Simulation summary

formula & system & theory & remark & apparent activation energy relative to the gas-phase reactant [eV] \\
\hline
elementary step HCOOH* → HCOO* + H* over Ru(10$\bar{1}$5) in the presence of 1.8 adsorbed PhEt molecules per nm² & 1.69 nm² cell, PhEt: ethylbenzene & r2SCAN+rVV10//rev-vdW-DF2 & the same calculation in rev-vdW-DF2 missed its lab check on clean surfaces' barriers; any barrier to entering the layer is left out & -0.90 \\